V$_2$CH (space group R$\bar{3}$m)
functional: DFT (r2SCAN)
energy of formation: -0.50 eV per atom

(102)-oriented MgHgSi$_2$As$_4$ surface (space group I$\bar{4}$)
functional: DFT (r2SCAN)
surface energy: 0.66 J/m²

Hf$_2$WTe$_2$ (space group I4/mmm)
functional: r²SCAN+rVV10
bulk modulus: 65 GPa

Rb$_2$Ag$_5$Au$_5$ (space group Pmmm)
functional: DFT (r2SCAN)
calculated band gap: 0.00 eV